First-principles data

compound; functional; remark; result
homogeneous gas reaction in which HfF4 and GeH4 swap ligands to yield HfHF3 and GeH3F; collision-limit rate theory on ωB97M-V//ωB97X-D3(BJ); "not checked against measurements; no saddle was found, and the real rate may be far lower"; "log10 rate constant (upper bound, cm3 molecule-1 s-1, 100 °C, high-P limit) -30.4; log10 rate constant (upper bound, cm3 molecule-1 s-1, 200 °C, high-P limit) -25.6; log10 rate constant (upper bound, cm3 molecule-1 s-1, 300 °C, high-P limit) -22.5; log10 rate constant (upper bound, cm3 molecule-1 s-1, 400 °C, high-P limit) -20.4"
the gas-phase oxidative addition Rh(EtCp) + SiHCl3 → RhH(SiCl3)(EtCp); collision theory for hard spheres 5 Å across; "not checked against measurements; no saddle was found, and the real rate may be far lower; needs a change of spin, so may be far slower; may be far slower at low pressure"; "log10 of the upper limit to the high-pressure rate constant (cm³ molecule⁻¹ s⁻¹) for the singlet pathway at 100 °C -9.6; log10 of the upper limit to the high-pressure rate constant (cm³ molecule⁻¹ s⁻¹) for the singlet pathway at 200 °C -9.6; log10 of the upper limit to the high-pressure rate constant (cm³ molecule⁻¹ s⁻¹) for the singlet pathway at 300 °C -9.5; log10 of the upper limit to the high-pressure rate constant (cm³ molecule⁻¹ s⁻¹) for the singlet pathway at 400 °C -9.5"
homogeneous gas reaction in which Ni(CH2CHCH2)2 and Ga(CH3)3 swap ligands to yield Ni(CH2CHCH2)(CH3) and Ga(CH2CHCH2)(CH3)2; collision-limit rate theory on CCSD(T)//ωB97X-D3(BJ); "not checked against measurements; no saddle was found, and the real rate may be far lower; a large T1 diagnostic"; "log10 rate constant (upper bound, cm3 molecule-1 s-1, 100 °C, high-P limit) -29.2; log10 rate constant (upper bound, cm3 molecule-1 s-1, 200 °C, high-P limit) -24.6; log10 rate constant (upper bound, cm3 molecule-1 s-1, 300 °C, high-P limit) -21.5; log10 rate constant (upper bound, cm3 molecule-1 s-1, 400 °C, high-P limit) -19.4"
protolytic ligand substitution of ScBr3(g) with CH3CH(CH3)OH(g) that produces Sc(CH3CH(CH3)O)Br2(g) and releases HBr(g); collision-limit rate theory on ωB97M-V//ωB97X-D3(BJ); "this method missed its lab check on rates; no saddle was found, and the real rate may be far lower; the pair may be trapped as a complex"; "log10 rate constant (upper bound, cm3 molecule-1 s-1, 100 °C, high-P limit) -10.5; log10 rate constant (upper bound, cm3 molecule-1 s-1, 200 °C, high-P limit) -10.4; log10 rate constant (upper bound, cm3 molecule-1 s-1, 300 °C, high-P limit) -10.4; log10 rate constant (upper bound, cm3 molecule-1 s-1, 400 °C, high-P limit) -10.3"
gas-phase abstraction reaction of Br atoms with SiH3N(CH3)2 to give SiH2N(CH3)2 and HBr; collision-limit rate theory on CCSD(T)//ωB97X-D3(BJ); "this method's rates of abstraction were about tenfold off measurements; no saddle was found, and the real rate may be far lower"; "log10 rate constant (upper bound, cm3 molecule-1 s-1, 100 °C, high-P limit) -9.7; log10 rate constant (upper bound, cm3 molecule-1 s-1, 200 °C, high-P limit) -9.5; log10 rate constant (upper bound, cm3 molecule-1 s-1, 300 °C, high-P limit) -9.5; log10 rate constant (upper bound, cm3 molecule-1 s-1, 400 °C, high-P limit) -9.4"
gas-phase silylation reaction ScBr3 + SiHCl3 → Sc(SiCl3)Br2 + HBr; collision-limit rate theory on PBE0-D3(BJ)//ωB97X-D3(BJ); "not checked against measurements; no saddle was found, and the real rate may be far lower; an atom bridges the metal and another atom in the product"; "log10 rate constant (upper bound, cm3 molecule-1 s-1, 100 °C, high-P limit) -29.6; log10 rate constant (upper bound, cm3 molecule-1 s-1, 200 °C, high-P limit) -25.5; log10 rate constant (upper bound, cm3 molecule-1 s-1, 300 °C, high-P limit) -22.8; log10 rate constant (upper bound, cm3 molecule-1 s-1, 400 °C, high-P limit) -20.8"
gas-phase ligand exchange SnCl2 + SiH3N(CH3)2 → Sn(N(CH3)2)Cl + SiH3Cl; collision-limit rate theory on ωB97M-V//ωB97X-D3(BJ); "not checked against measurements; no saddle was found, and the real rate may be far lower"; "log10 rate constant (upper bound, cm3 molecule-1 s-1, 100 °C, high-P limit) -15.0; log10 rate constant (upper bound, cm3 molecule-1 s-1, 200 °C, high-P limit) -14.0; log10 rate constant (upper bound, cm3 molecule-1 s-1, 300 °C, high-P limit) -13.3; log10 rate constant (upper bound, cm3 molecule-1 s-1, 400 °C, high-P limit) -12.8"
homogeneous gas reaction in which WH2Cl3 and AlH3 swap ligands to yield WH3Cl2 and AlH2Cl; collision theory for hard spheres 5 Å across; "not checked against measurements; no saddle was found, and the real rate may be far lower; the pair may be trapped as a complex"; "log10 rate constant (upper bound, cm3 molecule-1 s-1, 100 °C, high-P limit) -9.4; log10 rate constant (upper bound, cm3 molecule-1 s-1, 200 °C, high-P limit) -9.3; log10 rate constant (upper bound, cm3 molecule-1 s-1, 300 °C, high-P limit) -9.3; log10 rate constant (upper bound, cm3 molecule-1 s-1, 400 °C, high-P limit) -9.2"